1. ZnCd$_{2}$Se$_{2}$S in Cmc2$_{1}$: r2SCAN+rVV10 volume 25 Å³/atom
2. InAl<sub>2</sub>BiSb<sub>2</sub> in I-4m2, No. 119: r2SCAN+rVV10 volume 32 Å³/atom
3. VTi$_{3}$N$_{3}$ in Cm: PBEsol volume 10 Å³/atom
4. TaMg$_{2}$N$_{3}$ in Cmc2$_{1}$: PBE0 volume 13 Å³/atom
5. SnF$_{3}$ in R$\bar{3}$c: r2SCAN+rVV10 volume 19 Å³/atom
6. NaGeVO$_{5}$ in P2$_{1}$/c: r2SCAN+rVV10 volume 12 Å³/atom
7. YB in P6$_{3}$/mmc: r2SCAN+rVV10 volume 17 Å³/atom
8. GaInTe$_{5}$ in I$\bar{4}$: r2SCAN+rVV10 volume 33 Å³/atom
9. BiSb$_{3}$ in P2$_{1}$/m: r²SCAN volume 33 Å³/atom
10. In$_{4}$Te$_{2}$S in Pnnm: r2SCAN+rVV10 volume 30 Å³/atom
11. RhScTe in F$\bar{4}$3m: r2SCAN+rVV10 volume 20 Å³/atom
12. BeNiY$_{2}$Si$_{2}$ in Pmm2: r²SCAN volume 18 Å³/atom
13. BS in C2/m: rev-vdW-DF2 volume 14 Å³/atom
14. GaSiSe in R$\bar{3}$m: r2SCAN+rVV10 volume 23 Å³/atom
15. Ag$_{2}$Co$_{2}$InP$_{3}$O$_{12}$ in C2/c: r2SCAN+U volume 11 Å³/atom
16. Ti$_{8}$O$_{5}$N$_{3}$F$_{8}$ in Pm: r²SCAN volume 11 Å³/atom